First-principles data

Formula & Space group & Method & Result \\
\hline
hexagonal NaMgBr$_{3}$ (sodium magnesium bromide) & P$\bar{6}$c2, #188 & HSE06 hybrid DFT & calculated least direct gap 5.43 eV; calculated band gap with spin-orbit coupling 5.24 eV; calculated least direct gap with spin-orbit coupling 5.24 eV \\
monoclinic Hf$_{2}$Mn$_{7}$ intermetallic & C2, #5 & r2SCAN meta-GGA & volume 15.6 Å³ per atom \\
hexagonal CaY$_{2}$Au$_{6}$ intermetallic & P6/mmm, #191 & r2SCAN meta-GGA & permittivity at 633 nm (ε1) -6.8; permittivity at 633 nm (ε2) 9.0 \\
orthorhombic Ti$_{4}$Co$_{3}$Cu intermetallic & Pmmm, #47 & r2SCAN meta-GGA & plasma frequency 3.95 eV; rms Fermi velocity 3.86 ×10⁵ m/s; resistivity times mean free path 13.2 ×10⁻¹⁶ Ω m²; lowest plasma frequency 3.74 eV; highest plasma frequency 4.22 eV; resistivity times mean free path along best axis 11.0 ×10⁻¹⁶ Ω m² \\
trigonal LaMgPd$_{2}$Si$_{2}$ (lanthanum magnesium palladium silicide) & P$\bar{3}$m1, #164 & r2SCAN meta-GGA & absorption of a small sphere in water (400 to 700 nm) 25 μm²/μm³; absorption of a small sphere in water (700 to 1350 nm) 7.3 μm²/μm³ \\
triclinic CoSnF$_{4}$ (cobalt tin fluoride) & P$\bar{1}$, #2 & r2SCAN+U & field gradient Vzz (Sn) -18.7 ×10²¹ V/m²; field gradient's asymmetry (Sn) 0.27 \\
orthorhombic CrRu$_{2}$Ir$_{5}$ intermetallic & Fmm2, #42 & r2SCAN meta-GGA & plasma frequency 4.98 eV; rms Fermi velocity 3.75 ×10⁵ m/s; resistivity times mean free path 8.19 ×10⁻¹⁶ Ω m²; lowest plasma frequency 4.52 eV; highest plasma frequency 5.20 eV; resistivity times mean free path along best axis 8.09 ×10⁻¹⁶ Ω m² \\
monoclinic CsBiMgSe$_{3}$ (cesium bismuth magnesium selenide) & P2$_{1}$/m, #11 & r2SCAN+rVV10 & energy of formation -1.09 eV per atom \\
ScIn3S6 & R3 & r2SCAN meta-GGA & mean Bader charge (Sc) 1.90 e; mean Bader charge (In) 1.47 e; mean Bader charge (S) -1.05 e \\
orthorhombic Y$_{2}$IrB$_{6}$ (yttrium iridium boride) & Pbam, #55 & r2SCAN meta-GGA & resistivity times mean free path along worst axis 40.4 ×10⁻¹⁶ Ω m² \\
monoclinic Ag$_{2}$B$_{2}$Se$_{3}$S & C2, #5 & r2SCAN + spin-orbit coupling & valence spin splitting 43 meV; valence spin splitting coefficient α 0.48 eV Å; conduction spin splitting 0.00 meV; conduction spin splitting coefficient α 0.07 eV Å \\
orthorhombic K$_{3}$(BF$_{4}$)F$_{2}$ & Cmc2$_{1}$, #36 & r2SCAN shifted to the HSE06 gap & onset of direct absorption at 1 per μm 7.88 eV; calculated onset above band gap 0.09 eV; onset of direct absorption at 10 per μm 10.11 eV; direct absorption at 589 nm 0.00 per μm; efficiency of an ideal solar cell 0.5 μm thick by direct absorption 0.0 % \\
orthorhombic C$_{2}$H$_{7}$N$_{3}$O$_{3}$ & Pna2$_{1}$, #33 & r2SCAN+rVV10 & electrons per atom (filled shells, C 2p) 2.5; band centre from the valence band top (filled shells, C 2p) -5.63 eV; electrons per atom (filled shells, H 1s) 0.5; band centre from the valence band top (filled shells, H 1s) -7.62 eV; electrons per atom (filled shells, O 2p) 4.6; band centre from the valence band top (filled shells, O 2p) -3.11 eV \\
tetragonal Ba$_{5}$Si$_{2}$Sb & I4/mcm, #140 & r2SCAN meta-GGA & bulk modulus 28 GPa \\
Hf2Ni4GaAl & P-3m1 & r2SCAN meta-GGA & unscreened plasma energy of free electrons 4.49 eV; least unscreened plasma energy over polarisations 3.46 eV; lowest plasmon 15.59 eV; sunlight absorbed by an opaque piece 48 %; daylight through a 10 nm film 33 %; width of hyperbolic range 0.00 eV \\
monoclinic Ca$_{3}$Y$_{4}$Se$_{8}$ (calcium yttrium selenide) & C2/m, #12 & r2SCAN+rVV10 & mean Bader charge (Ca) 1.45 e; mean Bader charge (Y) 1.85 e; mean Bader charge (Se) -1.47 e \\
tetragonal LaYGe (lanthanum yttrium germanide) & I4/mmm, #139 & r2SCAN meta-GGA & nearest neighbours (Y–Ge) 3.09 Å; nearest neighbours (La–Ge) 3.24 Å \\
CsBr2F7 & P21/c & HSE06 hybrid DFT & calculated least direct gap 4.57 eV; calculated band gap with spin-orbit coupling 4.57 eV \\
orthorhombic Cd$_{2}$GeAs$_{4}$ & Pnma, #62 & r2SCAN + spin-orbit coupling & r2SCAN gap with the coupling 0.39 eV \\
monoclinic Cs$_{2}$Cu$_{2}$CrTe$_{4}$ (cesium copper chromium telluride) & C2/m, #12 & r2SCAN+rVV10 & states at the Fermi level per eV per atom of its element (Cu 3d) 0.28; states at the Fermi level per eV per atom of its element (Cr 3d) 0.071; states at the Fermi level per eV per atom of its element (Te 5s) 0.004; states at the Fermi level per eV per atom of its element (Te 5p) 0.47 \\
orthorhombic La$_{2}$Zn$_{3}$Sn$_{3}$ intermetallic & Pmmm, #47 & r2SCAN meta-GGA & shear modulus 27.6 GPa; Young's modulus 71.1 GPa; Poisson ratio 0.29; density 7.00 g/cm³; hydrostatic bulk modulus 54.7 GPa; universal anisotropy index 0.53 \\
monoclinic K$_{3}$Sr$_{2}$NpS$_{6}$ (potassium strontium neptunium sulfide) & C2/m, #12 & r2SCAN+rVV10 & mean Bader charge (K) 0.81 e; mean Bader charge (Sr) 1.52 e; mean Bader charge (Np) 2.08 e; mean Bader charge (S) -1.26 e \\
monoclinic EuSnF$_{7}$ (europium tin fluoride) & P2$_{1}$, #4 & r2SCAN meta-GGA & net moment 0.67 μB per atom \\
La2AgSnSe5 & Cmc21 & r2SCAN+rVV10 & states at the Fermi level per eV per atom of its element (Ag 4d) 0.13; states at the Fermi level per eV per atom of its element (La 5d) 0.14; states at the Fermi level per eV per atom of its element (La 4f) 0.069; states at the Fermi level per eV per atom of its element (Sn 5s) 0.62; states at the Fermi level per eV per atom of its element (Sn 5p) 0.064; states at the Fermi level per eV per atom of its element (Se 4p) 0.33 \\